Simulation summary

## gas-phase dissociative ionization e⁻ + SiH2(nPr) → SiH(nPr)⁺ + H + 2 e⁻
r²SCAN-D4//ωB97X-D3(BJ) results
remark: not checked against measurements
thermochemical threshold energy at 0 K: 10.67 eV

## perovskite SrTiO3 with 1 Ga for Ti and 1 F for O in 8 formula units, lowest arrangement found, stress-free, space group Pm, pseudocubic axes a ≤ b ≤ c, single domain at 0 K and fixed strain
r²SCAN+rVV10 with PBEsol's Born charges and ε∞ results
remark: this method missed its lab check; a very soft mode makes the permittivity uncertain along one axis; the cell is polar, so this may be a frozen ferroelectric's response; its symmetry isn't settled; omits the quantum motion that keeps real SrTiO3 non-polar
mean static permittivity: 202
static permittivity along a: 233
static permittivity along b: 262
static permittivity along c: 110

## a 6-atom Ir cluster on bare β-Si3N4(0001), unreacted with the surface
HSE06+D3(BJ)//r²SCAN+rVV10 results
remark: the same calculation in r2SCAN+rVV10 missed its lab check; the surface is metastable, as it has a lower form
energy of the heaped or upright form less the flat-lying form: 0.88 eV

## amorphous phase of In-Ga-Zn-O with 2:1:2 cation stoichiometry, Zn atom (neighbours O at 1.89, 2.00, 2.00 and 2.04 Å; H at 1.95 Å; nearest metal Zn at 2.96 Å; 1.95 Å from the defect) at interstitial H (charge 0; as H on metal; nearest metals Zn at 1.7 Å, Zn at 2.0 Å, In at 3.1 Å, Ga at 3.1 Å and Zn at 3.3 Å)
LAK on r²SCAN geometries results
remark: a learned potential made the glass; the structure isn't a minimum in HSE06; the isotropic part lacks core polarization; this form is never the stable one in HSE06
isotropic ⁶⁷Zn hyperfine coupling: -29.3 MHz
principal ⁶⁷Zn hyperfine value (smallest in size): -19.8 MHz
principal ⁶⁷Zn hyperfine value (middle in size): -29.9 MHz
principal ⁶⁷Zn hyperfine value (largest in size): -38.1 MHz

## clean tantalum (110) surface, ordered monolayer of the phosphonic acid C18H39O3P (R-PO(OH)2 → RPO3H* + ½ H2, R = octadecyl), 5.21 molecules per nm², 2 per cell
optB88-vdW on rev-vdW-DF2 geometries results
remark: not checked against measurements
reaction energy per molecule (from the uncoated surface and the gas, negative if favourable): -5.09 eV

## amorphous InGaZnO4 (cooled at 270 K/ps), O atom (bonded to 1 In, 1 Ga and 2 Zn; 3.50 Å from the defect) at interstitial H (charge +1; as a hydroxyl; nearest metals In at 2.4 Å, In at 2.6 Å, Zn at 2.8 Å, Zn at 2.8 Å and Ga at 2.8 Å)
r2SCAN results
remark: not checked against measurements; a learned potential made the glass; without the cell's charged background, about 0.2 eV higher per unit of positive charge; with the core hole its sign may differ
initial-state O 1s binding-energy shift (relative to its element's mean in the defect-free film): 1.03 eV
initial-state O 1s binding-energy shift (relative to the same atom without the defect): 0.20 eV

## otherwise H-terminated GaN(0001)-(2×2) with N adatoms, reaction C2H5* → C2H5(g) (desorption of a radical) at a surface N adatom, a neighbouring Ga bears H, 1.05 nm² cell
ωB97M-V//r²SCAN+rVV10 results
remark: not checked against measurements
desorption energy: 4.20 eV

## clean p(2×2) Ge(100) with tilted (buckled) surface dimers and adsorbed SiHCl<sub>3</sub>, coverage 0.78 per nm², reacted: split into SiHCl2 (on Ge) and Cl (on Ge), 1 Si-Cl bond opened
RPBE-D3//r²SCAN+rVV10 results
remark: the same calculation in r2SCAN+rVV10 missed its lab check; other products may be lower
reactive adsorption energy from the gas (negative if exothermic): -1.35 eV